{"formula": "312 MAX phase Hf3SnC2(0001)", "xc": "r2SCAN", "remark": "on the Hf side of (0001), with the saddle 0.64 eV below the gas", "r2SCAN activation energy for H2O dissociation from the gas phase [eV]": 0.00}
{"formula": "Cs11La13N2Se6S17", "sg": "Pm", "xc": "r2SCAN", "volume per atom [A^3/atom]": 32.3}
{"formula": "Li2SiO3", "sg": "Cmc21", "measured": "formation enthalpy = -1648.1 kJ/mol (298 K)", "xc": "HSE06", "enthalpy of formation [eV per atom]": -2.63}
{"formula": "Mg3VO4", "sg": "Pm-3m", "case": "hydrogen interstitial", "xc": "r2SCAN+U", "binding energy for single-H insertion [eV]": -2.51, "volume change on inserting one H atom [Å3]": 3.8, "net spin moment change of the simulation cell after inserting one hydrogen atom [μ_B]": 1}
{"formula": "Ag3PSe4", "sg": "Pmn21", "xc": "r2SCAN", "elastic shear modulus [GPa]": 13, "Young modulus [GPa]": 34}
{"formula": "TiFeSb", "sg": "P63mc", "xc": "r2SCAN", "computed band gap Eg [eV]": 0.00}
{"formula": "Ni2Cu3Zn4Sn(0001)", "sg": "R3m", "xc": "r2SCAN", "remark": "on the Cu side of (0001), next to Cu and Zn", "final-state energy for H2 dissociation onto adjacent sites (r2SCAN) [eV]": -0.13}
{"formula": "Pd3Pt5Au4", "sg": "P4/mmm", "xc": "r2SCAN", "remark": "the magnetic order is undecided", "total magnetic moment per atom [μ_B/atom]": 0.16}
{"formula": "ordered Na0.5Li0.5F", "sg": "P4/mmm", "xc": "r2SCAN", "bulk modulus K [GPa]": 62}
{"formula": "PrCoSn2(101)", "sg": "P21/m", "xc": "r2SCAN", "remark": "on (101), N next to Pr, H to Pr and Sn", "r2SCAN activation energy for NH3 dissociation from the gas phase [eV]": 0.23, "Ea(NH3* dissociation, r2SCAN) [eV]": 1.12, "ETS(NH3 dissociation, r²SCAN) [eV]": 0.23}
{"formula": "ordered Ge0.125Si0.875", "sg": "P-43m", "xc": "evGW0 from r2SCAN", "smallest direct gap from eigenvalue self-consistent GW0 [eV]": 1.17}
{"formula": "Tm16SbTe26", "sg": "C2", "xc": "r2SCAN+rVV10", "density [g/cm3]": 7.12, "energy relative to competing phases [meV per atom]": 19, "electronic density of states at the Fermi level N(EF) [per eV per atom]": 0.19}